Computed values

gaseous Al(SiH3)3⁺ (doublet, cation of: tris(silyl)aluminium) was studied in ωB97X-D3(BJ), where its Hirshfeld charge on the Al atom equals 0.46 e, its least positive Hirshfeld charge on one silyl ligand equals 0.11 e, its most positive Hirshfeld charge on one silyl ligand equals 0.22 e, its Hirshfeld spin population on the Al atom equals 0.30, its lowest Hirshfeld spin population on one silyl ligand equals 0.01 and its highest Hirshfeld spin population on one silyl ligand equals 0.35.

Within ωB97X-D3(BJ), gaseous AlCl(NHMe)⁻ (singlet, anion of: chloro(methylamido)aluminium) is found to have a Hirshfeld charge on the Al atom of -0.16 e, a Hirshfeld charge on the Cl atom of -0.45 e and a Hirshfeld charge on the methylamido ligand of -0.39 e.

gaseous Al(SiH3)3 (name: tris(silyl)aluminium) was studied in ωB97X-D3(BJ), where its Hirshfeld charge on the Al atom equals 0.31 e and its Hirshfeld charge on each silyl ligand equals -0.10 e.

Within ωB97X-D3(BJ), gaseous AlF2 (name: aluminium difluoride) is found to have a Hirshfeld charge on the Al atom of 0.60 e, a Hirshfeld charge on each F atom of -0.30 e, a Hirshfeld spin population on the Al atom of 0.88 and a Hirshfeld spin population on each F atom of 0.06.